Calculated properties

cubic antiperovskite Mg3NAs, external pressure of 5 GPa; PBEsol (remark: without LO-TO splitting); top optical phonon 606 cm⁻¹
TaPt (Cmcm); PET-OMat-S (machine-learned potential) (remark: without LO-TO splitting); top optical phonon 176 cm⁻¹
Cd6SeTe5 (P-4m2); Stillinger-Weber (force field) (remark: without LO-TO splitting); top optical phonon 237 cm⁻¹
CaGaAlSe2S2 (P21), +1.6% biaxial strain parallel to (010), zero out-of-plane strain; r2SCAN (remark: without LO-TO splitting); top optical phonon 436 cm⁻¹
CsNaPH (P3m1), external pressure of 3 GPa; r2SCAN (remark: without LO-TO splitting); top optical phonon 2266 cm⁻¹
ordered PbSe0.5Te0.5 (P4/nmm), (001) in-plane biaxial strain of +1.6%; SOGGA (remark: without LO-TO splitting); top optical phonon 125 cm⁻¹
B2NP (Pmc21), (001) in-plane biaxial strain of +2.4%; r2SCAN (remark: without LO-TO splitting); top optical phonon 913 cm⁻¹
SrCoO6Br (P312), under uniaxial strain of -0.5% in the [0001] direction; PBEsol (remark: without LO-TO splitting); top optical phonon 696 cm⁻¹
ordered Ge0.125Si0.875C (R3m); PET-OMat-S+D3(BJ) (machine-learned potential) (remark: without LO-TO splitting); top optical phonon 926 cm⁻¹
Nb2Mo2CN3 (Pm); SevenNet-l3i5 (machine-learned potential) (remark: without LO-TO splitting); top optical phonon 665 cm⁻¹
Ta3MoAsP3 (Amm2); PBEsol (remark: without LO-TO splitting); top optical phonon 410 cm⁻¹
Cd7Se3Te4 (R3m), on the lattice of Hg7Se3Te4; PBEsol (remark: without LO-TO splitting); top optical phonon 186 cm⁻¹